| Formula | Symmetry | Method | Semilocal electron affinity [eV] | Semilocal ionisation energy [eV] |
|---|---|---|---|---|
| Pt$_{4}$Te$_{3}$Br$_{4}$(011) surface | P$\bar{1}$, triclinic | r2SCAN+rVV10 | 4.98 | 5.61 |